First-principles data

MgHg4STe4 (Imm2) (-3% uniaxial strain along [001]) was studied in r²SCAN, where its longest distance from Hg to its first shell of neighbours equals 2.842 Å and its mean transverse strain equals 1.181 %. Within HSE06+D3, Br3Hg2I (#8) (at a pressure of 2 GPa) is found to have a longest distance from Hg to its first shell of neighbours of 2.656 Å and a change in volume of -16.92 %. CdHgS3SeZn2 (#38) (under biaxial strain of +2.25% in the (100) plane) was studied in HSE06, where its longest distance from Hg to its first shell of neighbours equals 2.595 Å and its strain normal to the (100) plane equals -1.799 %. Within HSE06, CdHg2S5SeZn3 (#8) (under biaxial strain of +2.4% in the (001) plane) is found to have a longest distance from Hg to its first shell of neighbours of 2.644 Å and a strain normal to the (001) plane of -1.841 %. HgSeSn (#67) (at a pressure of 1.5 GPa) was studied in r²SCAN, where its longest distance from Hg to its first shell of neighbours equals 3.510 Å and its change in volume equals -4.826 %. Within r²SCAN, Au6Hg2Pt3Zn (#35) (under biaxial strain of -2% in the (100) plane) is found to have a longest distance from Hg to its first shell of neighbours of 3.007 Å and a strain normal to the (100) plane of 3.109 %. HgMg3Te4 (#38) (uniaxial strain ∥ [001]: +1%) was studied in r²SCAN, where its longest distance from Hg to its first shell of neighbours equals 2.854 Å and its mean transverse strain equals -0.394 %. Within r²SCAN, Zn3HgW2O8 (P1) (-2.4% uniaxial strain along [001]) is found to have a longest distance from Hg to its first shell of neighbours of 2.434 Å and a mean transverse strain of 0.604 %. Within HSE06, Cd2HgSSe3Zn (#25) (under biaxial strain of -1.2% in the (001) plane) is found to have a longest distance from Hg to its first shell of neighbours of 2.657 Å and a strain normal to the (001) plane of 1.579 %. Within HSE06+D3, C2HgN2S2 (C2/m) (at 0.5 GPa) is found to have a longest distance from Hg to its first shell of neighbours of 2.740 Å and a change in volume of -4.226 %. HgSe2Zn (#8) (at a pressure of 2 GPa) was studied in r²SCAN, where its longest distance from Hg to its first shell of neighbours equals 2.645 Å and its change in volume equals -3.204 %. Cd2Hg3S3Se2 (#44) (under biaxial strain of +2.4% in the (001) plane) was studied in r²SCAN, where its longest distance from Hg to its first shell of neighbours equals 2.671 Å and its strain normal to the (001) plane equals -3.773 %. Br4GaHg (#2) (at a pressure of 1.5 GPa) was studied in r2SCAN+D3(BJ), where its longest distance from Hg to its first shell of neighbours equals 2.643 Å and its change in volume equals -8.617 %. Cd2HgSe3 (#9) (under biaxial strain of -1.5% in the (001) plane) was studied in r²SCAN, where its longest distance from Hg to its first shell of neighbours equals 2.667 Å and its strain normal to the (001) plane equals 1.367 %. Within HSE06, CdHgS4Zn2 (#8) (at a pressure of 6 GPa) is found to have a longest distance from Hg to its first shell of neighbours of 2.494 Å and a change in volume of -7.442 %. Within r²SCAN, CdHg4Se2Te3 (#44) (under biaxial strain of +0.5% in the (010) plane) is found to have a longest distance from Hg to its first shell of neighbours of 2.839 Å and a strain normal to the (010) plane of -0.493 %. HgS4Zn3 (#8) (at a pressure of 0.5 GPa) was studied in HSE06, where its longest distance from Hg to its first shell of neighbours equals 2.520 Å and its change in volume equals -0.703 %. HgZn2SeTe2 (Imm2) was studied in HSE06, where its longest distance from Hg to its first shell of neighbours equals 2.802 Å.